First-principles data

MgV2O2F8 [C2/m], sheet, 1 layer; HSE06+D3(BJ); EA: 5.69 eV
Ru<sub>4</sub>GeSi<sub>3</sub> [No. 123], point defect Ga<sub>Ge</sub>, substituted fraction x = 1/4; r²SCAN (remark: doubtful); substitutional energy: -0.61 eV
Ru<sub>5</sub>Ge [No. 10]; GGA-PBEsol; DOS within ~0.4 eV of E<sub>F</sub>: 1.056 states/eV per atom
Au<sub>3</sub>AgLa<sub>6</sub> [No. 38]; r²SCAN+D3(BJ)-ATM; DOS within ~0.4 eV of E<sub>F</sub>: 0.977 states/eV per atom; alloy formation enthalpy from the I4/mmm parent compounds La<sub>3</sub>Au<sub>2</sub> and La<sub>3</sub>Ag<sub>2</sub>: -1.448 meV/atom
Ca<sub>2</sub>LiNSe [No. 123], point defect C<sub>N</sub>, substituted fraction x = 1/8; CAM-B3LYP (remark: doubtful); theoretical maximum gap around the Fermi energy: 1.673 eV
SnGe<sub>5</sub>Si<sub>2</sub> [No. 6], neutral point defect Si<sub>Sn</sub>, 32-atom host supercell, chemical potentials taken from the elemental phases; LDA (remark: doubtful: it includes the strain energy of another functional's geometry); formation energy E<sub>f</sub>: -0.26 eV
CuCo<sub>2</sub>Nb [No. 225], (1 1 0)-oriented surface, 6.1 Å thin film; HSE; theoretical VBM–CBM gap: 0.00 eV
CuFeZr<sub>3</sub> [No. 12], (1 0 0)-oriented surface, 11.8 Å thin film; r²SCAN+rVV10 (remark: doubtful: it includes the strain energy of another functional's geometry); surface formation energy: 2.00 J/m^2